DFT results

PET-OMat-S (machine-learned potential) predicts that Fe3SnGe [R-3m] (remark: without LO-TO splitting) has a highest zone-center phonon frequency of 268 cm⁻¹.

DFT (PBEsol) gives orthorhombic LaNi3Zn2 [Cmcm] a lowest optical phonon at the zone centre (negative if imaginary) of 62.94 cm⁻¹.